First-principles data

PaCl4 (No. 141); r²SCAN; shear modulus 19.5 GPa; Young's modulus 50 GPa